The reaction AlMe3 → AlMe2* + Me* (AlMe3 = trimethylaluminium) at a full inhibitor layer of (dimethylamino)trimethylsilane (bound by SiMe3(NMe2) + H* → SiC3H9* + C2H7N; 2.7 per nm²) on non-crystalline Al2O3 with 7.2 surface OH groups per square nanometer (A = 1.11 nm², P = 10 Pa) was studied in transition-state theory on r²SCAN+rVV10 (remark: not checked against measurements; a higher saddle may lie on the way; no saddle was found; one patch of a glass that a learned potential made; the product can fall back, so it assumes a further step that takes 1 s; the products lie above the transition state; the slab has a lower form; with estimated vibrations), where its common logarithm of the net per-site reaction rate in s⁻¹ at 150 °C, competition from other reactions ignored equals -18.3, its common logarithm of the net per-site reaction rate in s⁻¹ at 250 °C, competition from other reactions ignored equals -17.8 and its common logarithm of the net per-site reaction rate in s⁻¹ at 350 °C, competition from other reactions ignored equals -17.5.
Within transition-state theory on optB88-vdW//r²SCAN+rVV10, the reaction N-H* + Hf(NMe2)4 → N-Hf(NMe2)3* + HNMe2 (Hf(NMe2)4 = tetrakis(dimethylamido)hafnium) at a full inhibitor layer of HCOOH (bound by HCOOH + NH2* → CHO2* + NH3; 4.3 per nm²), less one molecule per cell, on amorphous Si3N4 with 4.3 NH2 and 4.3 NH per nm² (1.16 nm² cell, gas at 10 Pa) (remark: not checked against measurements; an unconfirmed saddle; its edge-sharing tetrahedra may be unusually reactive; one patch of a glass that a learned potential made; other bonds change too; the separated products may be too high; the slab has a lower form; with estimated vibrations) is found to have a common logarithm of the net per-site reaction rate in s⁻¹ at 150 °C, competition from other reactions ignored of 0.4, a common logarithm of the net per-site reaction rate in s⁻¹ at 250 °C, competition from other reactions ignored of -0.8 and a common logarithm of the net per-site reaction rate in s⁻¹ at 350 °C, competition from other reactions ignored of -1.6.
Within transition-state theory on r²SCAN+rVV10, the reaction O-H* + Hf(NMe2)4 → O-Hf(NMe2)3* + HNMe2 (Hf(NMe2)4 = tetrakis(dimethylamido)hafnium) at a full inhibitor layer of ethanol (bound by EtOH + OH* → C2H5O* + H2O; 4.7 per nm²), less one molecule per cell, on amorphous Ta2O5 with 4.7 OH per nm² (1.27 nm² cell, gas at 10 Pa) (remark: not checked against measurements; an upper limit; one patch of a glass that a learned potential made; the slab has a lower form; with estimated vibrations) is found to have a common logarithm of the net per-site reaction rate in s⁻¹ at 150 °C, competition from other reactions ignored of 4.1, a common logarithm of the net per-site reaction rate in s⁻¹ at 250 °C, competition from other reactions ignored of 4.1 and a common logarithm of the net per-site reaction rate in s⁻¹ at 350 °C, competition from other reactions ignored of 4.0.
Within transition-state theory on ωB97M-V//r²SCAN+rVV10, the reaction O-H* + Hf(NEtMe)4 → O-Hf(NEtMe)3* + HNEtMe (Hf(NEtMe)4 = tetrakis(ethylmethylamido)hafnium) at a full inhibitor layer of butylphosphonic acid (bound by BuPO3H2 + OH* → PC4H10O3* + H2O; 3.4 per nm²) on non-crystalline SiO2 with 4.1 surface OH groups per square nanometer (A = 1.45 nm², P = 10 Pa) (remark: not checked against measurements; from a constrained structure, not a true saddle; one patch of a glass that a learned potential made; the final products' energy is unknown; the slab has a lower form; with estimated vibrations) is found to have a common logarithm of the net per-site reaction rate in s⁻¹ at 150 °C, competition from other reactions ignored of -53.4, a common logarithm of the net per-site reaction rate in s⁻¹ at 250 °C, competition from other reactions ignored of -44.7 and a common logarithm of the net per-site reaction rate in s⁻¹ at 350 °C, competition from other reactions ignored of -38.8.
Within transition-state theory on r²SCAN+rVV10, the reaction Ru(tmm)(CO)3 → C7H5O3Ru* + H* (by C-H scission; Ru(tmm)(CO)3 = tricarbonyl(trimethylenemethane)ruthenium) at a full inhibitor layer of butanal (bound by butanal → C4H7O* + ½ H2; 5.9 per nm²) on clean (110) surface of molybdenum (A = 1.54 nm², P = 10 Pa) (remark: not checked against measurements; a higher saddle may lie on the way; an unconfirmed saddle; assumes that the H is carried off; the inhibitors move aside, over an unknown barrier; with estimated vibrations) is found to have a common logarithm of the net per-site reaction rate in s⁻¹ at 150 °C, competition from other reactions ignored of -34.5, a common logarithm of the net per-site reaction rate in s⁻¹ at 250 °C, competition from other reactions ignored of -28.5 and a common logarithm of the net per-site reaction rate in s⁻¹ at 350 °C, competition from other reactions ignored of -24.4.
The reaction O-H* + Ru(cymene)(chd) → O-Ru(chd)(cymene·H)* (Ru(cymene)(chd) = (1,3-cyclohexadiene)(p-cymene)ruthenium) on non-crystalline HfO2 with 6.7 surface OH groups per square nanometer (A = 1.19 nm², P = 10 Pa) was studied in transition-state theory on r²SCAN+rVV10 (remark: this method missed its lab check on sticking probabilities; a lower path may exist; one patch of a glass that a learned potential made; the product can fall back, so it assumes a further step that takes 1 s; with estimated vibrations), where its common logarithm of the net per-site reaction rate in s⁻¹ at 150 °C, competition from other reactions ignored equals -15.6, its common logarithm of the net per-site reaction rate in s⁻¹ at 250 °C, competition from other reactions ignored equals -14.5, its common logarithm of the net per-site reaction rate in s⁻¹ at 350 °C, competition from other reactions ignored equals -14.8 and its common logarithm of the net per-site reaction rate in s⁻¹ at 450 °C, competition from other reactions ignored equals -15.0.
Within transition-state theory on rev-vdW-DF2//r²SCAN+rVV10, the reaction MoOF4 → MoF4* + O* at a full inhibitor layer of (dimethylamino)trimethylsilane (bound by SiMe3(NMe2) → SiC5H14N* + ½ H2; 2.0 per nm²), less one molecule per cell, on clean (110) surface of tungsten (A = 1.48 nm², P = 10 Pa) (remark: not checked against measurements; from a constrained structure, not a true saddle; its electronic state is in doubt; with estimated vibrations) is found to have a common logarithm of the net per-site reaction rate in s⁻¹ at 250 °C, competition from other reactions ignored of 4.2, a common logarithm of the net per-site reaction rate in s⁻¹ at 400 °C, competition from other reactions ignored of 4.1 and a common logarithm of the net per-site reaction rate in s⁻¹ at 550 °C, competition from other reactions ignored of 3.9.
The reaction Hf(OtBu)4 → Hf(OtBu)3* + OtBu* (Hf(OtBu)4 = tetrakis(tert-butoxo)hafnium) at a full inhibitor layer of butanethiol (bound by BuSH → C4H9S* + ½ H2; 5.7 per nm²) on clean (0001) surface of ruthenium (A = 1.57 nm², P = 10 Pa) was studied in transition-state theory on r²SCAN+rVV10 (remark: not checked against measurements; a surface atom is drawn up, over an unknown barrier; from a constrained structure, not a true saddle; the final products' energy is unknown; with estimated vibrations), where its common logarithm of the net per-site reaction rate in s⁻¹ at 150 °C, competition from other reactions ignored equals -108.2, its common logarithm of the net per-site reaction rate in s⁻¹ at 250 °C, competition from other reactions ignored equals -88.6 and its common logarithm of the net per-site reaction rate in s⁻¹ at 350 °C, competition from other reactions ignored equals -75.2.
The reaction [C4H10O3P]* + Ru(dmbd)(CO)3 → [C4H10O3P]Ru(dmbd)(CO)2* + CO (Ru(dmbd)(CO)3 = tricarbonyl(2,3-dimethylbutadiene)ruthenium) at a full inhibitor layer of butylphosphonic acid (bound by BuPO3H2 → PC4H10O3* + ½ H2; 5.4 per nm²), less one molecule per cell, on clean (111) surface of copper (A = 1.48 nm², P = 10 Pa) was studied in transition-state theory on rev-vdW-DF2//r²SCAN+rVV10 (remark: not checked against measurements; from a constrained structure, not a true saddle; the final products' energy is unknown; the reference layer relaxed to a lower form; with estimated vibrations), where its common logarithm of the net per-site reaction rate in s⁻¹ at 150 °C, competition from other reactions ignored equals -43.2, its common logarithm of the net per-site reaction rate in s⁻¹ at 250 °C, competition from other reactions ignored equals -35.6 and its common logarithm of the net per-site reaction rate in s⁻¹ at 350 °C, competition from other reactions ignored equals -30.4.
The reaction Ru(dmbd)(CO)3 → Ru(dmbd)(CO)2* + CO (Ru(dmbd)(CO)3 = tricarbonyl(2,3-dimethylbutadiene)ruthenium) on hydroxylated monoclinic ZrO2(-111) facet bearing 4.5 bridging OH groups per square nanometer (A = 1.33 nm², P = 10 Pa) was studied in transition-state theory on ωB97M-V//r²SCAN+rVV10 (remark: r2SCAN+rVV10 missed its lab check on sticking probabilities), where its common logarithm of the net per-site reaction rate in s⁻¹ at 150 °C, competition from other reactions ignored equals -8.2, its common logarithm of the net per-site reaction rate in s⁻¹ at 250 °C, competition from other reactions ignored equals -7.1, its common logarithm of the net per-site reaction rate in s⁻¹ at 350 °C, competition from other reactions ignored equals -6.2 and its common logarithm of the net per-site reaction rate in s⁻¹ at 450 °C, competition from other reactions ignored equals -5.6.
The reaction Ru(tmm)(CO)3 → Ru(tmm)(CO)2* + CO* (Ru(tmm)(CO)3 = tricarbonyl(trimethylenemethane)ruthenium) at a full inhibitor layer of (dimethylamino)trimethylsilane (bound by SiMe3(NMe2) → SiC5H14N* + ½ H2; 1.8 per nm²), less one molecule per cell, on clean (111) surface of platinum (A = 1.67 nm², P = 10 Pa) was studied in transition-state theory on optB88-vdW//r²SCAN+rVV10 (remark: not checked against measurements; the product can fall back, so it assumes a further step that takes 1 s; with estimated vibrations), where its common logarithm of the net per-site reaction rate in s⁻¹ at 150 °C, competition from other reactions ignored equals 0.6, its common logarithm of the net per-site reaction rate in s⁻¹ at 250 °C, competition from other reactions ignored equals 0.7 and its common logarithm of the net per-site reaction rate in s⁻¹ at 350 °C, competition from other reactions ignored equals 0.8.
The reaction AsH3 → AsH2* + H* (opening one of the surface's Si-Si bonds) on Si(100)-(2×1), with one Cl on each dimer atom (1.18 nm² cell, gas at 10 Pa) was studied in transition-state theory on optB88-vdW//r²SCAN+rVV10 (remark: r2SCAN+rVV10 missed its lab check on sticking probabilities; the product can fall back, so it assumes a further step that takes 1 s; with estimated vibrations), where its common logarithm of the net per-site reaction rate in s⁻¹ at 150 °C, competition from other reactions ignored equals -20.8, its common logarithm of the net per-site reaction rate in s⁻¹ at 250 °C, competition from other reactions ignored equals -16.7, its common logarithm of the net per-site reaction rate in s⁻¹ at 350 °C, competition from other reactions ignored equals -15.2 and its common logarithm of the net per-site reaction rate in s⁻¹ at 450 °C, competition from other reactions ignored equals -14.8.
Within transition-state theory on rev-vdW-DF2//r²SCAN+rVV10, the reaction [C4H10O3P]* + Mo(cht)(CO)3 → [C4H10O3P]Mo(cht)(CO)2* + CO (Mo(cht)(CO)3 = tricarbonyl(cycloheptatriene)molybdenum) at a full inhibitor layer of butylphosphonic acid (bound by BuPO3H2 → PC4H10O3* + ½ H2; 5.6 per nm²) on clean TiN(100) surface (A = 1.78 nm², P = 10 Pa) (remark: not checked against measurements; a structure isn't fully relaxed; from a constrained structure, not a true saddle; the final products' energy is unknown; with estimated vibrations) is found to have a common logarithm of the net per-site reaction rate in s⁻¹ at 150 °C, competition from other reactions ignored of -114.7, a common logarithm of the net per-site reaction rate in s⁻¹ at 250 °C, competition from other reactions ignored of -93.4 and a common logarithm of the net per-site reaction rate in s⁻¹ at 350 °C, competition from other reactions ignored of -78.9.